According to r2SCAN, FeSi-type RhSn has a DOS at the Fermi level of 0.22 per eV per atom.
According to r2SCAN+rVV10 shifted to the HSE06 gap, C22H20N4O6 (P-1) has a calculated optical absorption onset relative to Eg of 0.14 eV, a direct-transition absorption onset at α = 10 × 10⁴ cm⁻¹ of 3.59 eV, a direct-transition absorption coefficient α(589 nm) of 0.00 per μm and a photovoltaic efficiency limit of a 0.5 μm film from direct optical transitions of 1.4 %.
At the r2SCAN level, monoclinic AcGa2BO6 (C2/c) shows a B–O nearest-neighbor distance of 1.45 Å, a Ga–O nearest-neighbor distance of 1.81 Å and an Ac–O nearest-neighbor distance of 2.49 Å.
According to r2SCAN+rVV10, monoclinic K2SnSbH (P2_1/m) has a mean net atomic charge of K from Bader analysis of 0.77 e, a mean net atomic charge of Sn from Bader analysis of 0.05 e, a mean net atomic charge of Sb from Bader analysis of -1.07 e and a mean net atomic charge of H from Bader analysis of -0.52 e.